ZnAg₂SiTe₄ (I4̄2m, #121) / DFT-HSE06 / volume per atom: 30.2 A^3/atom
AlIn₆P₅As₂ (R3m, #160) / DFT-HSE06 / calculated band gap E_g: 1.15 eV